orthorhombic AlIn3P3As [Pmm2, #25] was studied in PBEsol, where its average volume per atom equals 24.7 Å^3/atom.